crystal & symmetry & system & theory & remark & result \\
\hline
AuNb & P4/mmm, #123 & - & PET-OMat-S (machine-learned potential) & - & V/N 17.7 Å^3/atom \\
CsIBr6 & C2/m & - & PBEsol & - & V/N 38.7 Å^3/atom \\
Cs2VCl5Br & I4mm & - & HSE06 & - & calculated E$_{g}$ 0.00 eV \\
L21 AlCo$_{2}$Nb & - & at 2 gigapascals & PBEsol & - & calculated E$_{g}$ 0.00 eV \\
AsB$_{2}$KO$_{6}$ & R-3, #148 & - & r²SCAN & - & bulk modulus 78 GPa \\
Cu2CoMgB & No. 123 & - & r²SCAN & - & DOS near E$_{F}$ (about ±0.2 eV) 0.556 states/eV per atom; G$_{VRH}$ 57.10 GPa; Young's modulus (Voigt–Reuss–Hill average) 151.3 GPa; elastic constant C$_{11}$ 295.0 GPa; elastic constant C$_{12}$ 63.59 GPa; elastic constant C$_{13}$ 57.92 GPa \\
Ag$_{3}$Au$_{3}$O$_{4}$ & R-3m, #166 & +2.4% [0001] uniaxial strain & TASK & - & DOS near E$_{F}$ (about ±0.2 eV) 0.707 states/eV per atom \\
CuCN & P6mm & +2.4% biaxial strain in the (11-20) plane, other dimensions held & PBEsol & doubtful & electron band mass 0.33 m_0 \\